DFT results

When ordered Ge-for-Al substitution (1 per 8 Al sites) in AlN (P63mc, hexagonal) (wurtzite, charge-neutral Al7GeN8 supercell, space group P3m1, (10-10)[-12-10] shear, other stress components relaxed) is calculated with r2SCAN meta-GGA (remark: run without spin, though a magnetic state lies lower at the highest stress), the true stress in shear at 17.5% strain is 15.2 GPa, the true stress in shear at 21% strain is 17.1 GPa, the true stress in shear at 24.5% strain is 17.9 GPa and the true stress in shear at 28% strain is 17.6 GPa.